KMgBi [P4/nmm, tetragonal] was studied in r²SCAN+rVV10, where its magnetic moment equals 0.0 μB/atom.
Within r²SCAN+U, Cr4Ti5GeO18 [P-1] is found to have a lowest optical vibration at Γ of 139 cm⁻¹.
Within HSE, AgMg2AlTe4 [I-4, tetragonal] is found to have a computed least direct gap of 2.47 eV and a density of 4.46 g/cm³.
Within HSE, Cs4Cu2BiP [Amm2, orthorhombic] is found to have a computed least direct gap of 1.58 eV and a computed band gap with spin-orbit coupling of 1.47 eV.
Within r²SCAN+U, MgMo2O4 [Fd-3m, cubic] is found to have a density of 5.49 g/cm³ and an energy above competing phases of -4 meV/atom.
Within r²SCAN, LiPdAs [P63/mmc, hexagonal] is found to have a volume of 15 Å³/atom.
Mn4Fe3Co8Al [Pm-3m, cubic] was studied in r²SCAN, where its bulk modulus equals 193 GPa.
NaSr2SbO [P4/mmm, tetragonal] (carriers: both) was studied in HSE06 with spin-orbit coupling where it matters, averaged at 300 K, over all directions, where its mean hole mass in HSE06 equals 0.20 mₑ.
Within Boltzmann equation in r²SCAN, GeSi3C4 [I-42m, tetragonal] (temperature: 300, grain: 20) is found to have a mean lattice thermal conductivity at 300 K by the Boltzmann equation in r2SCAN of 182.08 W/(m K), a lattice thermal conductivity in its worst direction at 300 K by the Boltzmann equation in r2SCAN of 177.28 W/(m K), a ratio of the best direction's lattice thermal conductivity to the worst's at 300 K by the Boltzmann equation in r2SCAN of 1.04, a mean width of the phonons, as a share of their frequency, at 300 K by the Boltzmann equation in r2SCAN of 0.17 %, a share of the lattice thermal conductivity that is tunnelling between modes at 300 K by the Boltzmann equation in r2SCAN of 0.06 % and a mean lattice thermal conductivity in r2SCAN at 300 K in grains of 20 nm of 15.2 W/(m K).
YZnO2F [R3m, rhombohedral] was studied in evGW0 from r²SCAN, where its least direct gap by evGW0 equals 6.50 eV.
Within Boltzmann equation in the hybrid HSE06, MgNiO2 [I41/amd, tetragonal] (remark: without scattering by spins) is found to have a ratio of the best direction's lattice thermal conductivity to the worst's at 300 K by the Boltzmann equation in HSE06 of 1.03, a lattice thermal conductivity in its worst direction at 300 K by the Boltzmann equation in HSE06 of 34.53 W/(m K), a mean lattice thermal conductivity at 300 K by the Boltzmann equation in HSE06 of 35.26 W/(m K) and a mean lattice thermal conductivity in HSE06 at 300 K in grains of 20 nm of 7.1 W/(m K).
Within r²SCAN, LaNiGa2 [Cmcm, orthorhombic] is found to have a formation energy of -0.7 eV/atom.
Within r²SCAN, for the best-conducting or the mean polarisation, Cu3ZnMnS5 [R3m, rhombohedral] (wavelength: 555, thickness: 200) is found to have an energy of the lowest plasmon for the best-conducting or the mean polarisation of 1.98 eV.
FeTiTaO6 [P42nm, tetragonal] was studied in r²SCAN+U, where its formation energy equals -2.8 eV/atom.
Within r²SCAN, TiW3 [Fm-3m] is found to have a volume of 16 Å³/atom.
Within Boltzmann equation in the hybrid HSE06, HfSnO4 [Cmmm] (temperature: 300) is found to have a mean lattice thermal conductivity at 300 K by the Boltzmann equation in HSE06 of 33.81 W/(m K), a lattice thermal conductivity in HSE06 at 300 K in the worst direction of 25.5 W/(m K), a ratio of the best direction's lattice thermal conductivity to the worst's at 300 K by the Boltzmann equation in HSE06 of 1.88, a mean width of the phonons, as a share of their frequency, at 300 K by the Boltzmann equation in HSE06 of 1.03 % and a share of the lattice thermal conductivity that is tunnelling between modes at 300 K by the Boltzmann equation in HSE06 of 1.08 %.
Within r²SCAN, the CaBi5(10-11) surface [P-3m1, trigonal] (remark: perhaps lowered by a distortion) is found to have a surface energy of 0.2 J/m2.
Within r²SCAN, from the optical spectrum, ScWC2 [P63/mmc, hexagonal] is found to have a plasma energy of the free electrons of 4.26 eV.
the CdI(0001) surface [R-3m, rhombohedral] was studied in r²SCAN, where its ionization potential equals 6.0 eV.
Within r²SCAN, the Zr3RhIr2In3(10-10) surface [P-62m, hexagonal] is found to have a work function of 4.1 eV.
Within strained cells' levels (r²SCAN, without spin-orbit coupling), AuAsTe [C2/c, monoclinic] (temperature: 300, bands: hse06, carriers: holes, doping: 19) is found to have a holes' deformation potential of 1.9 eV.
CsHg2NbMo2Te2Se4 [Cm, monoclinic] (carriers: holes, per-atom: 0.1) was studied in r²SCAN, where its superconducting temperature with 0.1 holes per atom in r2SCAN equals 8.4 K, its superconducting temperature by anisotropic theory with 0.1 holes per atom in r2SCAN equals 8.8 K, its electron-phonon coupling λ with 0.1 holes per atom in r2SCAN equals 0.91 and its logarithmic mean energy of the phonons that couple with 0.1 holes per atom in r2SCAN equals 12.4 meV.
Y4Ni3ZrO14 [R-3m] was studied in r²SCAN+U, where its density equals 5.65 g/cm³ and its energy above competing phases equals 72 meV/atom.
Gd3LuGe4O14 [R-3m, rhombohedral] was studied in HSE06, on the structure from r²SCAN, where its electronic permittivity equals 4.02.
Within rev-vdW-DF2, TaF3 [Immm, orthorhombic] is found to have a density of 7.67 g/cm³, an energy above competing phases of 316 meV/atom and a states at Fermi level of 0.38 per eV per atom.
Within HSE, NaAg5Si3O9 [P212121, orthorhombic] is found to have a computed band gap of 2.5 eV.
Within r²SCAN+rVV10, Cs6PdH2 [P-3m1, trigonal] is found to have a formation energy of -0.1 eV/atom.
Ru4Ga4Ge4Si [Cmce, orthorhombic] (temperature: 300) was studied in Boltzmann equation in PET-MAD, on a structure that the potential relaxed and DFT didn't, where its mean lattice thermal conductivity at 300 K by the Boltzmann equation in a learned potential equals 3.98 W/(m K), its lattice thermal conductivity in its best direction at 300 K by the Boltzmann equation in a learned potential equals 4.34 W/(m K), its lattice thermal conductivity in its worst direction at 300 K by the Boltzmann equation in a learned potential equals 3.59 W/(m K), its ratio of the best direction's lattice thermal conductivity to the worst's at 300 K by the Boltzmann equation in a learned potential equals 1.21, its mean lattice thermal conductivity with one isotope of each element at 300 K by the Boltzmann equation in a learned potential equals 4.03 W/(m K) and its mean width of the phonons, as a share of their frequency, at 300 K by the Boltzmann equation in a learned potential equals 1.47 %.
Within r²SCAN, Sc5Zr2AlC6O2 [I4/mmm] is found to have a magnetic moment of 0.0 μB/atom.
Within r²SCAN, CaPt2AuB [I4mm, tetragonal] is found to have a formation energy of -0.7 eV/atom.
Zr2SiN4 [Fd-3m, cubic] was studied in r²SCAN, where its density equals 5.36 g/cm³, its energy above competing phases equals 314 meV/atom, its cohesive energy equals 6.35 eV/atom and its states at Fermi level equals 0.16 per eV per atom.
Within r²SCAN, Rb3Ca2VMo2O12 [C2] is found to have a shear modulus of 24 GPa and a Young's modulus of 61 GPa.